bare Ru(0001) surface, band of the skeletal bend at CH bonded to two C and Ru (mixed with the skeletal bend at C bonded to two C and N; 2 modes per cell) at the reacting site after the step aniline → NHPh* + H* (aniline dissociates at a bond to H), in-plane cell area of 1.0 nm² | rev-vdW-DF2 (remark: not checked against measurements; the product may have lower forms) | infrared intensity (per cell, field normal to the surface): 0.3 km/mol
gas-phase reaction Sn(iPr)(NMe2)3 + HF → SnF(NMe2)3 + C3H8 | transition-state theory on ωB97M(2)//PBE0-D3(BJ) (remark: not checked against measurements; the barrier from the reactants' complex may be much higher) | log10 of the rate per molecule in s⁻¹ under 100 Pa of the co-reactant (200 °C): -7.9 | log10 of the rate per molecule in s⁻¹ under 100 Pa of the co-reactant (300 °C): -6.0 | log10 of the rate per molecule in s⁻¹ under 100 Pa of the co-reactant (400 °C): -4.7
gaseous VOF2⁺, singlet, cation of: difluorooxovanadium | ωB97X-D3(BJ) | V-O distance: 1.508 Å | V-F distance (center to ligand): 1.671 Å | F-V-F angle: 118 degrees | F-V-O angle: 109 degrees
dissociative ionization of gaseous Ga(PH3) by electron impact yielding Ga⁺ + PH3 + 2 e⁻ | PBE0-D3(BJ)//ωB97X-D3(BJ) (remark: not checked against measurements) | thermochemical threshold energy at 0 K: 6.37 eV
clean (001) face of ZrO2 in the monoclinic phase, etch step HBr(g) → Br (on 2 Zr) + H (on 1 O) (HBr splitting its H-Br bond, starting over Zr and O), simulation cell of 1.07 nm² | r2SCAN+rVV10 (remark: the surface is metastable, as it has a lower form) | highest occupied level of the slab (before the step, relative to vacuum): -7.34 eV | lowest unoccupied level of the slab (before the step, relative to vacuum): -3.37 eV | change in the cell's outward dipole (with the products adsorbed, from the surface before the step): -0.10 e Å
few-layer WS2 (8 layers, stacked AbA/BcB/CaC/AbA/BcB/CaC/AbA/BcB), atomic planes listed from the bottom, A/B/C for anions and a/b/c for cations | HSE06 on r2SCAN+rVV10 geometries (remark: not checked against measurements) | mean electrostatic potential at layer 2's atoms minus layer 1's (from the bottom): -41.8 mV | mean electrostatic potential at layer 3's atoms minus layer 2's (from the bottom): -49.1 mV | mean electrostatic potential at layer 4's atoms minus layer 3's (from the bottom): -49.6 mV | mean electrostatic potential at layer 5's atoms minus layer 4's (from the bottom): -49.7 mV | mean electrostatic potential at layer 6's atoms minus layer 5's (from the bottom): -49.7 mV | mean electrostatic potential at layer 7's atoms minus layer 6's (from the bottom): -49.6 mV
Si, Bi_Si–Si_i, charge +1, Cs symmetry, atom: the defect's Si, with 6 Si and 1 Bi as neighbours | r²SCAN | single-atom (Einstein) wavenumber (stiffest axis, with all other atoms held): 322 cm-1 | single-atom (Einstein) wavenumber (middle axis, with all other atoms held): 269 cm-1 | single-atom (Einstein) wavenumber (softest axis, with all other atoms held): 243 cm-1 | single-atom (Einstein) wavenumber (stiffest axis, with all other atoms held, 64-site cell, one k-point): 330 cm-1
O atom transfer from adsorbed WOCl to the Si-terminated (112) surface of tetragonal WSi2, leaving WCl* | RPBE//rev-vdW-DF2 (remark: this method puts whole depositions too far uphill; the surface itself rearranges) | reaction energy (each species adsorbed separately): 0.06 eV
Si–H bond scission by HF(aq) in the SiH(SiH3)2–H cluster model of Si, explicit solvation by 3 further H2O, 1 mol dm⁻³ etchant, by an associative mechanism | r2SCAN-D4/SMD//B3LYP-D4 (remark: this method missed its lab check) | Gibbs energy barrier at 25 °C (largest rise from the reactants or any minimum reached first): 81.2 kJ/mol | log10 of the Eyring rate per bond in s⁻¹ (25 °C, 1 mol/L of etchant): -1.4
t-phase ZrO2 (P42/nmc) with 6.25 cation % La filled layer by layer into adjacent cation planes stacked along [010] of the polar phase and compensating vacancies at 1.56% of the O positions, Zr30La2O63 cell at its equilibrium lattice parameters | HSE06 on r2SCAN+rVV10 geometries (remark: not checked against measurements) | calculated band gap (counting any defect levels): 5.5 eV
the aqueous half-reaction [MoCl(OH)3(H2O)2] + e⁻ ⇌ [MoCl(OH)3(H2O)2]⁻ | r2SCAN-D4/SMD//B3LYP-D4 with no outer waters and a literature proton hydration energy (remark: the same calculation in ωB97M-V/SMD missed its lab check; the method's mean absolute error on like measurements is 0.26 V; a structure keeps a stray imaginary mode) | standard reduction potential vs SHE: -1.22 V
bare W(110) surface, reaction HBpin → B(pin)* + H* (HBpin = pinacolborane), A = 1.13 nm² per cell | RPBE//r2SCAN+rVV10 (remark: not checked against measurements) | reaction energy (from the separated reactants to the adsorbed products): -0.55 eV
S substituting for Al at the Σ5 (310)[001] symmetric tilt grain boundary in RuAl with the CsCl structure, A = 0.84 nm² per solute | r²SCAN (remark: not checked against measurements) | segregation energy from a substitutional site in bulk RuAl (negative if bound) (most stable site): -0.81 eV
amorphous HfO2 sandwiched between TiN(001) electrodes, added O atom (bonded to 1 Ti at 1.89 Å and 2 Hf at 2.00 to 2.05 Å; 1.7 Å into the amorphous HfO2 from the electrode's outer plane) at interstitial O (1.7 Å into the amorphous HfO2 from the electrode's outer plane) in a stack | r2SCAN ΔSCF (remark: atoms' shifts narrowly missed their lab check; one small model of the interface; the stack has a lower, rebuilt form; includes a wider rearrangement of the stack; atoms move off their sites; the shift's zero is unsure by a few tenths of an eV) | core-level O 1s binding-energy shift (relative to the mean line 3 to 5.5 Å from the metal in the amorphous HfO2 without the defect): -0.90 eV
gaseous TiCl3(NC4H8)⁺, doublet, cation of: trichloro(pyrrolidino)titanium | ωB97X-D3(BJ) (remark: the ion is at best metastable) | zero-point energy: 3.347 eV
gas-phase reaction MoOCl4 + Si(OH)(CH3)(OSiH3)2 → MoO(OSi(CH3)(OSiH3)2)Cl3 + HCl, second reactant: a molecular model of a silanol beside a methyl; surface modeled: a low-k organosilicate | transition-state theory with Eckart tunneling on ωB97M-V//ωB97X-D3(BJ) (remark: not checked against measurements) | log10 of the rate constant in cm³ molecule⁻¹ s⁻¹ (100 °C, high-pressure limit): -16.8 | log10 of the rate constant in cm³ molecule⁻¹ s⁻¹ (200 °C, high-pressure limit): -16.8 | log10 of the rate constant in cm³ molecule⁻¹ s⁻¹ (300 °C, high-pressure limit): -16.8 | log10 of the rate constant in cm³ molecule⁻¹ s⁻¹ (400 °C, high-pressure limit): -16.7
gas-phase dissociative electron attachment e⁻ + InH3(PMe3) → InH3⁻ + PMe3 | CCSD(T)//ωB97X-D3(BJ) (remark: not checked against measurements) | thermochemical threshold energy at 0 K: 0.31 eV
the gas-phase reaction AsH2(OEt) → AsH + EtOH | r2SCAN-D4//PBE0-D3(BJ) (remark: not checked against measurements; the products need a change of spin) | activation enthalpy at 298 K (one step): 200.0 kJ/mol
rutile TiO2 (P42/mnm), Ga_Ti defect, charge +1, spin 1, about Cs symmetry, nucleus: O with 3 Ti at 1.92 to 2.02 Å, 2.75 Å from the atom with the most spin, mean of 4 alike | PBEsol on HSE06 geometries | isotropic ¹⁷O hyperfine coupling a: -1.28 MHz | axial ¹⁷O hyperfine coupling b (A∥ = a + 2b): -2.97 MHz | quadrupole coupling eQVzz/h of ¹⁷O: 1.10 MHz | net spin on the atom (in its Voronoi cell): 0.037 electrons
alpha-quartz SiO2, O_i defect, charge -2, atom: Si with 5 O at 1.67 to 1.76 Å and 1 Si at 2.58 Å, 1.7 Å from the defect | r2SCAN ΔSCF (remark: such values missed their lab check; the frozen core may make Si's shifts 10 to 20% too large) | core-level Si 2p binding-energy shift (relative to the perfect crystal): -3.06 eV | initial-state part of the Si 2p shift (relative to the perfect crystal): -2.76 eV | final-state (screening) part of the Si 2p shift (relative to the perfect crystal): -0.30 eV
the reaction Rh(Me-amd)(CO)2(g) + 5/2 O3(g) → Rh(s) + CH3NC(CH3)NCH2(g) + 2 CO2(g) + 5/2 O2(g) + 1/2 H2O(g), Me-amd: N,N'-dimethylacetamidinate | RPBE//rev-vdW-DF2 (remark: this method missed its lab check, putting depositions too far uphill) | electronic reaction energy: -8.60 eV | reaction free energy with each gas at 1 bar (200 °C): -10.15 eV | reaction free energy with each gas at 1 bar (300 °C): -10.47 eV | reaction free energy with each gas at 1 bar (400 °C): -10.79 eV
initially unpassivated copper (111) surface with oxygen adsorbed to an areal density of 18.2 atoms/nm², removal of one surface atom as CuO(g), surface area of 0.66 nm² per cell | RPBE//r2SCAN+rVV10 (remark: not checked against measurements; a rebuilt layer, which a real surface needn't reach; an upper bound; its electronic state is in doubt; r2SCAN+rVV10's magnetism here may be an artefact) | removal energy (at the easiest site found, with any ligands taken from the surface): 3.84 eV
gas-phase dissociative ionization e⁻ + PH2(OMe) → PH(OMe)⁺ + H + 2 e⁻ | r2SCAN-D4//ωB97X-D3(BJ) (remark: not checked against measurements) | thermochemical threshold energy at 0 K: 11.19 eV
a free-standing (100) film of 2 cation layers cut from polar orthorhombic (Pca21) Hf0.5Zr0.5O2, polar axis c, Hf and Zr in alternate planes, in-plane lattice relaxed, with areas as cut, bare, faces named by its polarization as cut | r2SCAN+rVV10 (remark: this method missed its lab check; the film left that phase as it relaxed, and what it became depends on the search) | change from the bulk in the spacing between cation layers 1 and 2 (counted from the polarization's positive face): -8.5 %